Computed values

Calculations on Ge3STe2 (space group Cm, #8) with HSE06 hybrid DFT yield a formation enthalpy of -0.07 eV atom⁻¹. Calculations on ordered Cd0.75Hg0.25Se (space group Pmm2, #25) with r2SCAN meta-GGA yield a bulk modulus B0 of 52 GPa. With BEEF-vdW, we obtain for Co2Rh2NiAg (space group Amm2, #38) a magnetic moment per atom of 1.00 μB per atom. Calculations on VZrCN (space group R3m, #160) ([0001] axis strained uniaxially by +0.5%) with r2SCAN meta-GGA yield a calculated Eg of 0.00 eV.